When a substitutional In impurity at the Sn site in Na10 Sn12 Sr1 in I-43m (1 in 24) is calculated with r²SCAN+SOC (remark: doubtful: it includes the strain energy of another functional's geometry), the substitution energy is 0.72 eV.
When a substitutional I impurity at the Te site in Cu2 S2 Si1 Te2 Zn1 in Fmm2 (1 in 8) is calculated with r2SCAN meta-GGA, the substitution energy is 1.09 eV.